Formula; Symmetry; Method; Result
CsAuS3; No. 14; DFT (PBEsol); ρ 4.91 g cm⁻³
CaLaRe4Si4C2; No. 123; DFT (r2SCAN); formation energy from the elements -0.35 eV per atom
Sr2MnInO5; Ima2; r2SCAN+U; formation energy from the elements -2.52 eV per atom
Rb2PdS6; No. 84; DFT (r2SCAN); clamped-ion permittivity ε∞ computed with the r2SCAN functional 4.97